Calculated properties

## A15 Mo3Sn (Pm-3n), Ga substituting for Mo, 1 in 24
TM results
remark: doubtful: it includes the strain energy of another functional's geometry
substitutional energy: 0.9 eV

## CdI2, Br substituting for I in a sheet, 1 in 24
HISS results
computed widest band gap in the vicinity of the Fermi level: 3.818 eV
computed ε(lowest unoccupied) − ε(highest occupied): 3.818 eV

## La3CoBi (I4/mcm)
GGA-PBEsol results
atomic volume: 29 Å^3/atom

## Ge2LaRu2Sr (P4mm, No. 99), neutral strontium-site vacancy (V_Sr), 24-atom cell, from the pure elements
GGA-PBEsol results
defect formation enthalpy ΔH_f: 2.2 eV

## Mg2Pt3Ta (110) (P4/mmm, No. 123), 8.1 Å film
GGA-PBEsol results
surface energy per unit area: 2.0 J/m2

## V4In2CN (P-3m1), B substituting for N, 1 in 4
HSE12s results
remark: doubtful: the cell isn't fully relaxed
near-Fermi-level density of states (DOS, window half-width ≈ 0.4 eV): 0.533 states/eV per atom

## MnAl6Si2 (P-62m), (10-10) surface, 17.7 Å film
r²SCAN results
surface energy per unit area: 0.9 J/m2

## Ru5Al6 (C2/m), Zn substituting for Al (13-fold site), 1 in 18
BEEF-vdW results
substitutional energy: 1.5 eV

## BiCuF2S (110) (Cmcm, No. 63), 3.7 Å film
HSE results
electron affinity χ: 2.9 eV

## Rb2K2BeAs2 (R-3m), (11-20) surface, 8.5 Å film
r²SCAN results
electron affinity χ: 2.2 eV

## AgEuFSe, slab model of the (101) surface, about 11 Å thick, with Te for the outermost Se
r²SCAN results
near-Fermi-level density of states (DOS, window half-width ≈ 0.2 eV): 1.213 states/eV per atom
spin polarisation of the electronic states near the Fermi level: 98.74 %
maximum spin magnetic moment on a single atom: 6.804 μ_B

## 2H-MoS2 (P63/mmc), La substituting for Mo, 1 in 8
HLE16 results
remark: doubtful
net spin magnetic moment per cell: 2.997 μ_B